Relaxed structures from a DFT study of the reaction Ti(N(CH3)2)2Cl2* → Ti(N(CH3)2)Cl2* + N(CH3)2* on Si-terminated C54-TiSi2(111) precovered with 3.7 N(CH3)2 per nm²

They can include metastable forms and reference structures, such as a clean host or a free molecule. Learned potentials proposed many of the starting structures, and made any amorphous part.

A slab (C10H30N5Si48Ti24), relaxed in rev-vdW-DF2 with the first 30 atoms held:
117
Lattice="11.8869 0 0 -3.2621 11.4608 0 0 0 27.5" pbc="T T F"
Si 0.07 2.651 6
Si 6.014 2.651 6
Si 2.945 6.471 6
Si 8.889 6.471 6
Si -0.123 10.292 6
Si 5.82 10.292 6
Si 3.042 1.896 6.934
Si 8.986 1.896 6.934
Si -0.026 5.716 6.934
Si 5.917 5.716 6.934
Si 2.849 9.536 6.934
Si 8.792 9.536 6.934
Ti 5.072 0.384 7.256
Ti 11.016 0.384 7.256
Ti 2.004 4.204 7.256
Ti 7.947 4.204 7.256
Ti -1.065 8.024 7.256
Ti 4.879 8.024 7.256
Ti -0.968 3.448 8.19
Ti 4.975 3.448 8.19
Ti 1.907 7.269 8.19
Ti 7.85 7.269 8.19
Ti -1.162 11.089 8.19
Ti 4.782 11.089 8.19
Si 1.062 1.936 8.512
Si 7.005 1.936 8.512
Si 3.937 5.757 8.512
Si 9.88 5.757 8.512
Si 0.868 9.577 8.512
Si 6.812 9.577 8.512
Si -2.158 8.827 9.434
Si 3.817 8.853 9.448
Si 3.997 1.215 9.455
Si 9.94 1.194 9.458
Si 0.92 5.023 9.456
Si 6.862 5.017 9.464
Si 8.876 3.44 9.727
Si 2.927 3.467 9.743
Si -0.144 7.278 9.693
Si 5.81 7.267 9.715
Si 2.719 11.096 9.731
Si 8.68 11.09 9.719
Si -0.033 2.739 10.592
Si 5.893 2.725 10.578
Si 2.826 6.511 10.563
Si 8.751 6.5 10.581
Si 5.723 10.344 10.569
Si -0.225 10.363 10.582
Ti 1.998 1.198 11.124
Ti -1.082 5.026 11.119
Ti 1.812 8.808 11.073
Ti 7.755 8.806 11.105
Ti 7.93 1.194 11.163
Ti 4.86 5.032 11.188
Ti 10.939 0.37 11.924
Ti 7.872 4.236 11.898
Ti -1.212 7.96 11.861
Ti 4.795 8.046 11.874
Ti 4.945 0.371 11.989
Ti 1.891 4.228 11.986
Si 3.711 10.333 12.142
Si 4.012 2.73 12.228
Si 9.89 2.728 12.213
Si 6.825 6.532 12.235
Si 0.909 6.56 12.2
Si -2.168 10.319 12.189
Si 0.361 2.319 12.942
Si 0.177 9.82 12.902
Si 6.043 10.157 12.948
Si 6.317 2.367 13.072
Si 3.2 6.285 13.064
Si 9.09 6.423 13.189
N 0.983 3.609 14.072
H -0.899 4.604 14.097
N 0.935 10.946 14.099
H 2.442 0.641 14.32
H 2.596 9.656 14.44
H 8.512 1.363 14.538
H 2.844 2.74 14.578
H 5.496 5.979 14.719
N 6.685 2.383 14.803
C -0.05 4.405 14.76
N 3.474 6.559 14.79
C 3.251 0.233 14.938
N 9.116 6.374 14.941
C 1.996 10.406 14.972
C 2.031 3.291 15.057
H 7.729 4.814 15.091
H 0.373 5.369 15.08
H -1.362 7.927 15.058
H 1.534 7.292 15.16
C 7.896 1.788 15.344
H 4.925 3.392 15.341
H 2.661 11.224 15.291
H 3.778 1.053 15.446
C 4.774 6.415 15.424
H 2.448 4.232 15.451
H -0.419 3.863 15.652
C 8.312 5.482 15.744
C 2.46 7.048 15.702
C -1.973 7.298 15.724
H -0.457 11.035 15.709
C 5.797 2.917 15.813
H 5.172 7.392 15.765
H 8.504 2.532 15.893
H 1.625 2.697 15.899
H 1.549 9.936 15.868
H 7.651 0.971 16.052
H 2.807 7.958 16.226
H 4.702 5.753 16.308
H 9.273 7.966 16.334
H 6.304 3.678 16.437
H 8.945 4.853 16.403
H 7.611 6.04 16.397
H -1.296 6.759 16.419
H 5.441 2.123 16.501
H 2.222 6.296 16.483
